CH<sub>3</sub>CH<sub>2</sub>OH adsorbate on Mo(110) precovered with ethylcyclopentadienyl at an areal density of 2.3 nm⁻², slab area 1.75 × 10⁻¹⁴ cm² per cell; rev-vdW-DF2; d<sub>max</sub>(C-H) within the adsorbate 1.11 Å; d_C–C of the adsorbed species 1.52 Å; internal C-O bond length of the adsorbate 1.43 Å; internal O-H bond length of the adsorbate 0.99 Å
clean W(110), reaction NMe2* → NMe* + CH3* (ligand's decomposition on a metal; following HNMe2 → NMe2* + H), slab model with a 1.13 nm² lateral cell; r²SCAN+rVV10 (remark: not checked against measurements); reaction energy (negative = exothermic) -1.62 eV; reaction energy to the product, at the best site found -1.74 eV
amorphous InGaO_x (In/Ga = 1/5), O atom (neighbours Ga at 1.84 Å (which has 4 O), Ga at 1.88 Å (4 O), In at 2.15 Å (4 O); 3.6 Å from the defect) at an O vacancy holding one H (charge -1; as H on metal; the missing O was bonded to 1 In and 2 Ga; nearest metals Ga at 1.4 Å, Ga at 1.6 Å, In at 2.4 Å, Ga at 2.8 Å and Ga at 3.4 Å); r²SCAN ΔSCF (remark: not checked against measurements; a learned potential made the glass; metals trap two of the electrons, and in HSE06 such forms are almost never as stable as charge +1; without the cell's charged background, about 0.2 eV higher per unit of positive charge); O 1s binding energy relative to the average for oxygen in the defect-free film 0.13 eV
diffusion of the interstitial H along the coincidence interface of NiAl(110) with Ta-terminated WC-type TaN(0001), near-coincidence 13:20 cell, rotated through 16.1°, TaN layer under 1.5% and -0.6% in-plane strain; RPBE (remark: the same calculation in r2SCAN missed its lab check; an idealized interface); [001] migration barrier 0.58 eV; [1-10] migration barrier 0.58 eV; lowest-direction migration energy relative to bulk 0.09 eV; migration barrier in the easiest direction minus the bulk's, plus the segregation energy -0.74 eV
diamond cubic Si (No. 227), Sn<sub>Si</sub>–N<sub>Si</sub>, spin magnetic moments of 1 and 0 μB in charge states 0 and -1, respectively; HISS + one-dimensional multiphonon theory with HSE06 coupling (remark: from an extrapolated curve; other routes probably dominate; such values missed their lab check badly, and real capture can be far faster); direct multiphonon hole capture cross-section at 300 K, charge state -1 1.1e-22 cm²
interstitial O<sub>2</sub> molecule in 4:1:1 amorphous In-Ga-Zn oxide (ratio In:Ga:Zn), void-adjacent site average; DD-PBE0 (remark: a learned potential made the glass; not checked against measurements; it may sooner change its charge at most sites; a lower hop is often missed; one hop doesn't show how mobile it is; the sites that gave a value needn't be typical); lowest single-hop migration barrier of O<sub>2</sub> in charge state 0 1.72 eV
clean (100) facet of the cubic polymorph of TaN (distorted structure), surface Ta atom (bonded to 5 N, and to O of the adsorbate; 0.6 Å below the adsorbate-free surface's top heavy atom; one of 3 alike) beside intact adsorbed Si(OEt)4, at a coverage of 0.65/nm²; PBEsol ΔSCF on r²SCAN+rVV10 geometries (remark: its lab check passed, but had no case like this; the thin slab distorts; the surface is metastable, as it has a lower form; the slab is probably too thin, so it may be 0.4 eV off; its calibration, in a metal, may not carry over); Ta 4f7/2 binding energy (referenced to the Fermi level, calibrated to one measured line) 23.79 eV
β-Ga<sub>2</sub>O<sub>3</sub>, Zn<sub>Ga</sub>–Fe<sub>Ga</sub>, charge +1, spin 3/2, on the Ga site with 4 O at a mean 1.84 Å and the Ga site with 6 O at a mean 2.00 Å, about C1 symmetry, nucleus: Zn with 4 O at 1.88 to 2.07 Å, part of the defect, 3.43 Å from the atom with the most spin; hybrid DFT (HSE06) (remark: the ground state is unsure; the isotropic part lacks core polarization); isotropic hyperfine coupling constant of ⁶⁷Zn -0.32 MHz; ⁶⁷Zn anisotropic hyperfine constant b (A∥ = a + 2b) 0.45 MHz
SiH<sub>2</sub>I<sub>2</sub>* → SiH<sub>2</sub>I* + I* step on Co/Si-terminated CoSi(100) carrying 0.6 preadsorbed 1,4-diisopropyl-1,4-diazabutadiene (iPr-dad) ligands per nm², 1.56 nm² cell, iPr-dad: 1,4-diisopropyl-1,4-diazabutadiene; RPBE//rev-vdW-DF2 (remark: not checked against measurements; an adsorbed state may be short-lived; it may split as it lands); reaction energy at infinite separation of the adsorbed species -0.54 eV
Ge-I, F<sub>i</sub>–V<sub>Ge</sub>, at the measured lattice, charge -1, spin 1, about Cs symmetry, nucleus: Ge with 3 Ge at 2.45 to 2.50 Å and 1 F at 2.74 Å, with the most spin, mean of 2 alike; DD-PBE0 on HSE06 geometries (remark: the ground state is unsure; probably depends on the cell's size; the isotropic part lacks core polarization); isotropic component of the germanium-73 hyperfine tensor -97.5 MHz; ⁷³Ge anisotropic hf coupling A<sub>aniso</sub> (A∥ = A<sub>iso</sub> + 2A_aniso) -5.93 MHz
amorphous Ga-Zn oxide (Ga:Zn = 2:1), O atom (neighbours Ga at 1.85 Å (which has 4 O), Zn at 1.87 Å (4 O), Zn at 1.95 Å (4 O); 3.83 Å from the defect) at an O vacancy with one H 4.1 Å away (charge -1; as H on metal; the missing O was bonded to 2 Ga and 1 Zn; the metals nearest to the vacant site are Zn at 1.3 Å, Ga at 1.4 Å, Ga at 2.5 Å, Ga at 3.3 Å and Ga at 3.7 Å); DFT (r2SCAN) (remark: such values missed their lab check; a learned potential made the glass; metals trap two of the electrons; includes a lasting rearrangement of the glass); ¹⁷O QCC (C_Q) 4.85 MHz; EFG asymmetry parameter η 0.18
bare Ag(111), ordered monolayer of the phosphonic acid C11H23O3P (R-PO(OH)2 → RPO3H* + ½ H2, R = undec-10-enyl); r²SCAN+rVV10 on rev-vdW-DF2 geometries (remark: not checked against measurements; a small difference, which magnifies errors); incremental reaction energy per added molecule (3.47 → 3.97 nm⁻², negative if exothermic) -2.6 eV; incremental reaction energy per added molecule (3.97 → 4.63 nm⁻², negative if exothermic) -2.0 eV
Cp adsorbed on Si/Ti-terminated Ti5Si3(0001); optB88-vdW//rev-vdW-DF2 (remark: the same calculation in rev-vdW-DF2 missed its lab check; the program warned about an electronic state); formation energy ΔE<sub>f</sub> with respect to gaseous CH<sub>4</sub> and H<sub>2</sub> 3.77 eV
diamond (C), Be<sub>C</sub>–Al<sub>C</sub>, charge state +1, S = 1, approximately C_3v symmetry; PBEsol on HSE06 geometries (remark: such values missed their lab check; not corrected for spin contamination); spin-spin dipolar zero-field splitting parameter D 1145 MHz; magnitude of the spin-spin contribution to the fine-structure parameter E 0.00 MHz
interstitial H in amorphous In-Sn oxide (In:Sn = 1:1); HISS (remark: a learned potential made the glass; not checked against measurements; leaves out levels buried in the valence band; some of its traps are shallow in r2SCAN, and may ionise in a larger cell); spread (standard deviation) across sites of the occupied Kohn–Sham defect state for a hydroxyl next to two trapped electrons, charge state -1 0.40 eV
bare monoclinic ZrO2(-111), reacted SiMe3(OMe) (split into C3H9Si (on O) and CH3O (on Zr)), coverage 0.75 per nm²; r²SCAN on r²SCAN+rVV10 geometries (remark: other products may be lower); ΔE<sub>vac</sub> (adsorbate-covered minus adsorbate-free surface) -0.60 eV
water attack on the Si-O bond of Si(CF<sub>3</sub>)(OH)<sub>2</sub>-OSiH<sub>3</sub> that cleaves it with H<sub>3</sub>PO<sub>4</sub> assistance, in aqueous solution (cluster model of a low-k dielectric or silane monolayer), 3 extra explicit H2O, [etchant] = 1 M, associative pathway; r²SCAN-D4/SMD//B3LYP-D4 (remark: this method missed its lab check; the change with temperature is unreliable); log10 k (Eyring, per bond, k in s⁻¹, 80 °C, 1 M etchant) 4.5; log10 k (Eyring, per bond, k in s⁻¹, 160 °C, 1 M etchant) 3.9
gas-phase protolysis Pt(CH3)3Cp + HCOOH → Pt(HCOO)(CH3)3 + CpH; ωB97M-V//ωB97X-D3(BJ) (remark: this method missed its lab check on activation energies; part of the path wasn't followed, so the barrier may be higher); ΔH‡(298 K) relative to separated reactants on the singlet surface 72.9 kJ mol⁻¹
amorphous InZnO_x (In/Zn = 1/5), Zn atom (with a share of the trapped electrons; neighbours O at 1.98, 2.08 and 2.16 Å; nearest metal Zn at 2.58 Å; 1.58 Å from the defect) at an O vacancy with one H 2.2 Å away (charge -1; as H on metal; the missing O was bonded to 4 Zn; the metals nearest to the vacant site are Zn at 1.6 Å, Zn at 1.6 Å, Zn at 1.9 Å, Zn at 2.3 Å and Zn at 3.4 Å); LAK ΔSCF on r²SCAN geometries (remark: not checked against measurements; a learned potential made the glass; it may ionize in a larger cell; metals trap two of the electrons, and in HSE06 such forms are almost never as stable as charge +1; without the cell's charged background, about 0.2 eV higher per unit of positive charge); Zn 2p binding energy relative to the average for zinc in the defect-free film 0.23 eV
amorphous In-Ga-Zn-O (In:Ga:Zn = 2:3:1), O atom (bonded to 1 In, 1 Ga and 1 Zn; 2.84 Å from the defect) at an O vacancy holding two H (charge +2; as one H on metal and a hydroxyl; the missing O was bonded to 1 In and 2 Ga; nearest metals Ga at 1.9 Å, In at 2.1 Å, Ga at 2.5 Å, In at 3.1 Å and Ga at 3.5 Å); DFT (r2SCAN) (remark: such values missed their lab check; a learned potential made the glass); ¹⁷O QCC (C_Q) 5.27 MHz; EFG asymmetry parameter η 0.23
α-cristobalite SiO2(101) with 4.9 F per nm², surface Si atom (bonded to 3 O and F, and to N of the adsorbate; 1.5 Å below the adsorbate-free surface's top heavy atom) beside intact adsorbed Zr(NMe2)4, coverage 0.61 per nm²; HSE06 ΔSCF on r²SCAN+rVV10 geometries (remark: its lab check passed, but had no case like this; at best metastable, as a reacted form is lower); Si 2p3/2 binding energy (referenced to the vacuum level of the adsorbate-free surface, calibrated to one measured line) 109.44 eV; XPS chemical shift of Si 2p3/2 from the substrate component -0.40 eV
rock salt AlN with B on 8.33% of the cation sites and Y on 8.33% of the cation sites, stress-free, one quasi-random Al40B4Y4N48 cell; HSE06 on r²SCAN+rVV10 geometries (remark: the same calculation in r2SCAN+rVV10 missed its lab check); ΔE relative to wurtzite 330.2 meV per formula unit
an SnS-type monolayer of PbSnSeTe (Sn and Se above, Pb and Te below), uniform polarization reversal at fixed lattice; HSE06 on r²SCAN+rVV10 geometries (remark: not checked against measurements; not at this method's own saddle); polarization switching barrier 71.86 meV per 4-atom cell
bare Ir(111), band of the skeletal bend at N bonded to two C and two Ir (mixed with the skeletal bend at Ir bonded to 9 Ir and N; antisymmetric Ir-N stretch of N bonded to two C and two Ir; the 2nd highest in wavenumber of 3 such; one mode per cell) at the reacting site after the step Ti(NMe2)4 → Ti(NMe2)3* + NMe2*, 1.0 nm² cell; rev-vdW-DF2 (remark: not checked against measurements; the product may have lower forms); infrared intensity per cell for polarization perpendicular to the surface 0.0 km/mol
surface reaction SiH<sub>3</sub>Cl* → SiH<sub>3</sub>* + Cl* on CsCl-type RuSi (110), Ru/Si-terminated, carrying 7.2 Cl per nm² beforehand, slab area 0.97 × 10⁻¹⁴ cm² per cell; RPBE//rev-vdW-DF2 (remark: not checked against measurements; the layer rearranges into a higher form than its reference, and a lower one may exist); reaction energy at infinite separation of the adsorbed species 0.44 eV
interfacial N dangling bond backed by two Si and one Ga, with F added, in Si<sub>3</sub>N<sub>4</sub> on the polar faces of Al<sub>0.25</sub>Ga<sub>0.75</sub>N, a-Si<sub>3</sub>N<sub>4</sub>, 1.4 Å from interface 1 on metal-polar Al<sub>0.25</sub>Ga<sub>0.75</sub>N(0001); hybrid DFT (HSE06) (remark: one site in one model; the site was built around H, so may be tight; a lower structure may be missing; the passivant doesn't stay bonded at the defect; the defect moves or rebonds away from this site; not checked against measurements); energy gained by binding F, relative to interstitial F 4.7 Å into a-Si<sub>3</sub>N<sub>4</sub>, for E<sub>F</sub> at the centre of the Al<sub>0.25</sub>Ga<sub>0.75</sub>N gap -1.09 eV; F dissociation energy to an interstitial site 4.7 Å into a-Si<sub>3</sub>N<sub>4</sub>, E<sub>F</sub> at the Al<sub>0.25</sub>Ga<sub>0.75</sub>N CBM (positive if bound) -1.94 eV
amorphous In-Ga-Zn oxide (In:Ga:Zn = 3:2:1), Ga atom (bonded to 4 O; 3.11 Å from the defect) at an O vacancy (charge +2; the missing O was bonded to 1 In, 1 Ga and 1 Zn; nearest metals Ga at 2.1 Å, Zn at 2.1 Å, In at 2.2 Å, Ga at 3.1 Å and Ga at 3.3 Å); DFT (r2SCAN) (remark: not checked against measurements; a learned potential made the glass; without the cell's charged background, about 0.2 eV higher per unit of positive charge; with the core hole its sign may differ); Ga 1s binding energy shift in the initial-state approximation, relative to the Ga mean in the pristine film 0.38 eV; initial-state Ga 1s core-level binding energy shift relative to the same atom in the defect-free structure 0.10 eV
3C-SiC (F-43m), N on C's site next to a vacancy of C, 3C polytype, charge 0, Cs symmetry, atom: the defect's N, with 3 Si as neighbours; DFT (r2SCAN); largest wavenumber from the one-atom partial Hessian (rest of the lattice frozen) 714 cm-1; middle principal Einstein frequency of the atom with the rest of the lattice held fixed 700 cm-1; single-atom vibrational frequency in the softest direction with all other atoms frozen 449 cm-1
As<sub>2</sub>GaIn, As knock-on, zinc blende, CuAu-type order, NN shell 2 Ga + 2 In, N = 144 atoms, 0 K, recoil direction d = [-1, 0.89, 0.53] at 12° to the nearest bond, impact parameter 0.5 Å w.r.t. the Ga atom 2.4 Å ahead, one trajectory, E<sub>recoil</sub> = 10.9 eV; r²SCAN molecular dynamics; distance between the recoiling atom and its original site 60.41 fs into the recoil 1.06 Å; distance between the recoiling atom and its original site 92.69 fs into the recoil 1.06 Å; distance between the recoiling atom and its original site 140.48 fs into the recoil 0.76 Å; distance between the recoiling atom and its original site 199.79 fs into the recoil 0.65 Å; distance between the recoiling atom and its original site 304.79 fs into the recoil 0.17 Å; distance between the recoiling atom and its original site 454.79 fs into the recoil 0.60 Å
clean Ta(110) surface after uptake of 4.3 O atoms/nm², reaction O(g) → O(surface), periodic surface cell, 0.92 nm² in area; rev-vdW-DF2//r²SCAN+rVV10 (remark: r2SCAN+rVV10 missed its lab check); mean reaction energy between zero coverage and this coverage -8.17 eV
tetragonal (P42/nmc) Hf0.25Zr0.75O2 with Ti on 3.12% of the cation sites, stress-free, one quasi-random Zr24Hf7TiO64 cell; HSE06 on r²SCAN+rVV10 geometries (remark: not checked against measurements); highest occupied electronic level measured from that of the polar Pca2_1 structure, with energies lined up at the anions -0.16 eV; conduction-band-minimum shift from the polar Pca21 phase's value, anion-aligned 0.36 eV
amorphous GaZnO_x (Ga/Zn = 1/2), O atom (neighbours Zn at 1.89 Å (which has 3 O), Zn at 1.98 Å (4 O), Zn at 2.08 Å (4 O), Zn at 2.12 Å (4 O)), undefected host, quenched structure no. 4, broadening width 1 eV, energies corrected to reproduce the experimental peak in ZnO; LAK with a full core hole on r²SCAN geometries (remark: such values missed their lab check; a learned potential made the glass); O K-edge absorption onset at a cross section of 0.25 Mb 531.54 eV; center of gravity of the O K-edge absorption from 528 to 548 eV 538.63 eV; position of the 1st of 3 absorption peaks at the O K edge 533.0 eV; O K-edge NEXAFS peak energy (2nd peak out of 3) 540.9 eV; O K-edge absorption peak energy (3rd of 3 peaks) 545.0 eV